harmonic transition-state theory on RPBE//rev-vdW-DF2 predicts that the reaction Ni(CH3C(O)CHC(CH2)O)* → Ni* + CH3C(O)CHC(CH2)O* on Si-terminated NiSi2(111) (remark: the saddle has no imaginary mode on a rigid slab; the surface itself rearranges; the barrier may be too low, as DFT didn't follow the whole path; an earlier saddle may be higher) has a log10 k<sub>fwd</sub> (s⁻¹) at 200 °C of 2.0, a log10 k<sub>fwd</sub> (s⁻¹) at 300 °C of 3.8, a log10 k<sub>fwd</sub> (s⁻¹) at 400 °C of 5.0 and a base-10 logarithm of the per-site reverse rate constant in s⁻¹ at 300 °C and unit coverages of 3.9.
RPBE//r2SCAN+rVV10 predicts that the etch step (*N)SiF3 + HCl(g) → *NH + SiClF3(g) (HCl breaking the last Si-N back bond; once the site has reacted with 2 HF) on amorphous Si<sub>3</sub>N<sub>4</sub> surface with 4.3 F/nm² and 4.3 NH/nm² (initial coordination shell of the reacting Si: 3 F at 1.57, 1.57 and 1.58 Å plus 1 N at 1.68 Å, scissile bond 1.68 Å, supercell area 1.16 nm²) (remark: not checked against measurements; its edge-sharing tetrahedra may be unusually reactive; one patch of a glass that a learned potential made; one site of one small amorphous model; the reference surface relaxed to a lower form; the surface is metastable, as it has a lower form) has a reaction energy from separated reactants to separated products of -0.28 eV, a relative energy of the adsorbed product state (separated reactants = 0) of -0.08 eV and a desorption energy of the gas-phase product of -0.20 eV.
r2SCAN+rVV10//rev-vdW-DF2 predicts that the reaction Ta(HN(CH3)2)(N(CH3)2)(NH)* → Ta(N(CH3)2)(NH)* + HN(CH3)2* on N-terminated ε-TaN(10-11) (remark: this method puts whole depositions too far uphill) has a Δ<sub>r</sub>E for separately adsorbed species of -0.28 eV.
B3LYP-D4/C-PCM with no outer waters predicts that aqueous-phase [HfCl<sub>5</sub>(H<sub>2</sub>O)]− (singlet octahedral complex) has a maximum harmonic frequency ω<sub>max</sub> of 3811 cm-1.
ωB97M-V//r2SCAN+rVV10 gives the reaction O-H* + Mo(C6H6)2 → O-Mo(C6H6)(C6H6·H)* on a-SiO<sub>2</sub> (4.1 OH/nm²) (simulation cell cross-section 1.45 nm²) (remark: not checked against measurements; a structure isn't fully relaxed; one patch of a glass that a learned potential made; the slab has a lower form) a ΔE, separated reactants → adsorbed products, annealed surface of -0.94 eV.
ωB97X-D3(BJ) gives gaseous SnF(dmamp) (name: (1-dimethylamino-2-methyl-2-propoxo)fluorotin) a Sn Hirshfeld charge of 0.39 e, a F Hirshfeld charge of -0.35 e and a Hirshfeld charge on the 1-dimethylamino-2-methyl-2-propoxo ligand of -0.04 e.
PBEsol gives monoclinic (P21/c) HfO2 with Zr on 75% of the cation sites, with the dopants filling adjacent cation planes in turn, normal to the polar phase's a axis (stress-free, Zr24Hf8O64 cell) a shortest pseudocubic lattice parameter of 5.119 Å, an intermediate pseudocubic lattice parameter of 5.202 Å and a longest pseudocubic axis of 5.289 Å.
r2SCAN predicts that Zn_Al at the inversion domain boundary with the IDB* structure on the (10-10) plane in AlN (aluminum nitride) (space group P6<sub>3</sub>mc) (in the q = -1 charge state) (remark: not checked against measurements) has an E<sub>seg</sub> at the site nearest the fault plane, negative for binding of -0.045 eV.
B2GP-PLYP-D3(BJ)//ωB97X-D3(BJ) gives the gas-phase dissociative electron attachment e⁻ + RhCp(CO)(NMe3) → Rh(CO)(NMe3)⁻ + Cp (remark: not checked against measurements) a 0 K thermochemical limit for the reaction of 2.02 eV.
r2SCAN on r2SCAN+rVV10 geometries gives a vacuum-separated Hf<sub>0.5</sub>Zr<sub>0.5</sub>O<sub>2</sub> (011) slab containing 8 cation layers and constructed from the monoclinic structure (space group P21/c) (alternating Hf/Zr layers, coverage of 4 H<sub>2</sub>O per 38 Å² surface cell on each side) (remark: not checked against measurements) a relative energy ΔE taking the bulk m-phase (P21/c) and isolated H<sub>2</sub>O at 0 K as zero of -155.9 meV per cation.
r2SCAN gives the (31-44) twin interface in MoP (WC type) a radius of the largest sphere that contains no nucleus of 2.20 Å.
CCSD(T)//PBE0-D3(BJ) gives the gas-phase reaction BH2(iPr) → BH2 + iPr (remark: not checked against measurements) an enthalpy of bond dissociation at 298 K of 408.8 kJ/mol.
ωB97X-D3(BJ) predicts that gaseous BCl2(NCO)⁺ (doublet, cation of: dichloro(isocyanato)borane) has a distance from central B to ligand Cl of 1.780 Å, a boron–nitrogen distance of 1.334 Å, a bond angle ∠(Cl–B–Cl) of 93 degrees and a θ(Cl–B–N) of 133 degrees.
rev-vdW-DF2//r2SCAN+rVV10 predicts that the reconstructed clean β-Ga<sub>2</sub>O<sub>3</sub>(010) surface after replacement of 0.7 O atoms per nm² with 2 Cl each (1.37 nm^2 surface supercell) (remark: a rebuilt layer, which a real surface needn't reach) has a vacuum level shift relative to the unmodified surface, referenced to the electrostatic potential deep in the slab of -0.73 eV.
transition-state theory on PBEsol with r2SCAN+rVV10's prefactor gives a single Cu adatom on W(110) with Ge in a quarter of its top layer (remark: not checked against measurements; the added element's arrangement is assumed; the prefactor is assumed, and may be tenfold off) a Γ<sub>ex</sub> per path for adatom exchange with a surface atom at 25 °C of 52000 s⁻¹, a Γ<sub>ex</sub> per path for adatom exchange with a surface atom at 100 °C of 1.7e+06 s⁻¹, a Γ<sub>ex</sub> per path for adatom exchange with a surface atom at 250 °C of 9.2e+07 s⁻¹ and a Γ<sub>ex</sub> per path for adatom exchange with a surface atom at 400 °C of 8.3e+08 s⁻¹.
CCSD(T)//ωB97X-D3(BJ) gives the gas-phase dissociative electron attachment e⁻ + 1-C4H8 → allyl + CH3⁻ (parent molecule: 1-butene, allyl: allyl radical) (remark: not checked against measurements) a 0 K thermochemical limit for the reaction of 3.11 eV.
rev-vdW-DF2 gives atomic O adsorbed on Rh(111) precovered with 7.9 O per nm² (1.01 nm² cell) a minimum adsorbate–surface O–Rh distance of 1.97 Å.
r2SCAN+rVV10 gives one V atom on free-standing graphene with a trivacancy (adatom binding site, substrate supercell of 69 atoms) a φ on the metal-atom side of 4.36 eV.
LAK on r2SCAN geometries gives an O atom (bonded to 2 In and 1 Ga; 3.32 Å from the defect) at an O vacancy holding one H (charge -1; as H on metal; the missing O was bonded to 2 In and 1 Ga; nearest metals Ga at 2.0 Å, In at 2.6 Å, In at 2.9 Å, Ga at 2.9 Å and Zn at 3.3 Å) in reduced-density amorphous InGaZnO<sub>4</sub> (ρ = 5.53 g cm⁻³) (remark: such values missed their lab check; a learned potential made the glass; metals trap two of the electrons, and in HSE06 such forms are almost never as stable as charge +1) a nuclear quadrupole coupling constant C_Q of ¹⁷O of 4.92 MHz.
LC-ωPBE-D3(BJ)/SMD//B3LYP-D4 with no outer waters predicts that [MoO<sub>4</sub>]²⁻(aq) + C<sub>4</sub>H<sub>6</sub>O<sub>5</sub>(aq) ⇌ [MoO<sub>2</sub>(C<sub>4</sub>H<sub>3</sub>O<sub>5</sub>)(OH)]²⁻(aq) + H<sub>2</sub>O (ligand, in any protonation state: L-malate) (remark: not checked against measurements, and ωB97M-V/SMD's mean absolute error on binding constants is 8.1 log units) has a log_10 K (25 °C) of 11.4.
ωB97M-V//ωB97X-D3(BJ) gives the product complex of the gas-phase silylation Ni(CH2CHCH2)Cp + SiH2Cl2 → Ni(SiHCl2)Cp + CH3CHCH2 (in the singlet electronic state) (remark: not checked against measurements) an enthalpy at 298 K with respect to the infinitely separated reactants of -91.8 kJ/mol.
LDA predicts that polar orthorhombic ZrO<sub>2</sub> (space group 29) with cation-site Cd at 3.12% and compensating O vacancies on 1.56% of the O sublattice (σ = 0, single SQS configuration, Zr<sub>31</sub>CdO<sub>63</sub>) (remark: not checked against measurements) has a mean optical dielectric constant of 5.47.
LDA gives rutile-structured TiO<sub>2</sub> with 2 gadolinium substituted for titanium and 1 missing oxygen atom per 12 formula units (lowest-energy configuration in the search, zero-stress geometry, symmetry P1, a ≤ b along the parent rutile axes) (remark: the same calculation in PBEsol on the r2SCAN+rVV10 structure missed its lab check; the rutile cell is partly reconstructed; the rutile cell can't hold a distortion that may lower it) an electronic dielectric constant along a of 6.08, a bb component of the electronic dielectric tensor of 6.05 and a c-axis electronic dielectric constant of 6.70.
LAK ΔSCF on r2SCAN geometries gives a Zn atom (neighbours O at 1.93, 1.96, 1.96 and 2.06 Å; nearest metal Zn at 2.63 Å; 2.61 Å from the defect) at interstitial H (charge +1; as a hydroxyl; nearest metals Zn at 2.4 Å, Zn at 2.5 Å, Zn at 2.6 Å, In at 2.7 Å and Zn at 2.8 Å) in amorphous In-Zn oxide (In:Zn = 1:3) (remark: not checked against measurements; a learned potential made the glass; includes a lasting rearrangement of the glass; without the cell's charged background, about 0.2 eV higher per unit of positive charge) a Zn 2p XPS binding energy shift vs. the mean over Zn atoms in the defect-free film of -0.37 eV.
HSE06-D3(BJ)//r2SCAN+rVV10 gives the reaction Cl* + H* → HCl(g) (recombinative desorption) at an atom of a step's edge and a top atom bonded to it (C-Cl and Si-H) on H-covered 4H-SiC(0001) with bilayer steps, apart from the reacting sites (periodic surface cell, 2.62 nm²) (remark: r2SCAN+rVV10 missed its lab check on barriers; a higher saddle may lie on the way; a lower path may exist; other bonds change too; the saddle covers only part of the step; the surface rearranged as it relaxed) a forward reaction barrier, E<sub>a</sub>,fwd of 2.78 eV and an overall kinetic barrier for reaction and desorption (largest cumulative climb between any state and a later one) of 4.12 eV.
rev-vdW-DF2 predicts that Zn(hfac) adsorbed on Ru(0001) (hfac: hexafluoroacetylacetonate) (remark: some starts fell apart, so it may be short-lived) has a maximum C–F bond distance in the adsorbate of 1.38 Å.
RPBE//rev-vdW-DF2 gives CH<sub>3</sub>CH<sub>2</sub>CH<sub>3</sub>* → CH<sub>3</sub>CH<sub>2</sub>CH<sub>2</sub>* + H* on Ni(111) (remark: the reactant is unbound in this method, so this means little) an intrinsic activation energy of the surface step, from the adsorbed reactant of 1.07 eV.
LDA predicts that a 4-layer stack of WSi2N4 in AbBcBbA BcCaCcB AbBcBbA BcCaCcB stacking (bottom-up stacking notation, uppercase anions) (remark: not checked against measurements) has an electrostatic potential offset of layer 2 relative to layer 1 (averaged over each layer's atoms, layers labelled from the bottom) of 137.3 mV, an electrostatic potential offset of layer 3 relative to layer 2 (averaged over each layer's atoms, layers labelled from the bottom) of -133.6 mV and an electrostatic potential offset of layer 4 relative to layer 3 (averaged over each layer's atoms, layers labelled from the bottom) of 132.3 mV.
r2SCAN+rVV10 gives Al(NMe2)3 adsorbed on Si(100)-(2×1), with one H on each dimer atom (not dissociated, surface concentration 0.85E14 cm-2) (remark: not checked against measurements; counts from the monomer, though the vapour can be largely dimers; at best metastable, as a reacted form is lower in r2SCAN+rVV10) a ΔE<sub>ads</sub> (negative means binding) of -0.63 eV.
HSE06 on r2SCAN geometries predicts that W-doped SnO<sub>2</sub> (P42/mnm, 6.25% of Sn sites substituted, 1.7×10²¹ cm⁻³) (regularly spaced neutral dopants, constrained to the pristine r2SCAN cell, no SO coupling) (remark: not checked against measurements; dopant states pin the Fermi level, so the carrier count is an estimate) has a fraction of the conduction band edge state on tungsten of 3.6 % and a CBM exchange splitting ΔE<sub>ex</sub> (minority − majority) of 0.003 eV.
r2SCAN+rVV10 predicts that the etch step (*Ge)(*Si)Si(OH)2 + H2O(g) → (*Ge)Si(OH)3 + *SiH (H2O breaking the Si-Si back bond; once the site has reacted with 1 H2O) on Si<sub>0.5</sub>Ge<sub>0.5</sub>(100)-(2×1):H (one H per dimer atom) (at the Si that starts bonded to O at 1.64, O at 1.65, Si at 2.36 and Ge at 2.41 Å, whose 2.36 Å bond breaks, 1.22 nm² cell) (remark: its k-points omit Γ, so the gap may be too wide; one random arrangement of the alloy) has a vacuum-referenced highest occupied eigenvalue of the slab prior to the step of -4.97 eV and an energy of the lowest unoccupied state of the initial slab, referenced to vacuum of -3.26 eV.
rev-vdW-DF2//r2SCAN+rVV10 gives the reaction Mg(HCOO)* + F* + HCOOH(g) → Mg(HCOO)2* + HF(g) at a top Mg atom (originally bonded to 5 F) on MgF<sub>2</sub>(110) facet (1.58 nm^2 surface supercell) (remark: not checked against measurements; a state may be metastable) an energy of reaction for ligand uptake of 0.33 eV.